{"compound": "Al substituting for Si at the Σ11 (113)[1-10] symmetric tilt grain boundary in fluorite CoSi2", "system": "1.07 solute atoms per nm²", "method": "RPBE", "remark": "not checked against measurements", "segregation energy relative to the equivalent site in bulk CoSi2 (negative if bound), most stable site [eV]": -0.55}